Calculated properties

Crystal; Case; Theory; Remark; Binding energy of occupied level 7, counted from the highest, with levels of like energy grouped [eV]; Binding energy of occupied level 8, counted from the highest, with levels of like energy grouped [eV]; Binding energy of occupied level 9, counted from the highest, with levels of like energy grouped [eV]; Binding energy of occupied level 10, counted from the highest, with levels of like energy grouped [eV]; Binding energy of occupied level 11, counted from the highest, with levels of like energy grouped [eV]; Binding energy of occupied level 12, counted from the highest, with levels of like energy grouped [eV]
gaseous NbEtF4; name: ethyltetrafluoroniobium; G0W0@ωB97X-D3(BJ)//ωB97X-D3(BJ); not checked against measurements; 15.7; 15.8; 16.6; 16.8; 16.9; 17.4
gaseous HfEtCl3; name: trichloro(ethyl)hafnium; G0W0@ωB97X-D3(BJ)//ωB97X-D3(BJ); not checked against measurements; 13.4; 13.9; 15.0; 15.7; 20.4; 24.2